Simulation summary

According to PBEsol, orthorhombic Pd₂PtZr (Cmcm, orthorhombic) has a lowest optical phonon at the zone centre (negative if imaginary) of 99.99 cm⁻¹.
According to r2SCAN, hexagonal NiPdCo₂ (P-6m2, hexagonal) has a lowest optical phonon at the zone centre (negative if imaginary) of 79.47 cm⁻¹.